DFT results

BaIr4Sb12(310) (Im-3, No. 204); r²SCAN+rVV10; surface energy: 1.0 J/m²
LaIn3(100) (Pm-3m, No. 221); r2SCAN meta-GGA; surface energy: 0.8 J/m²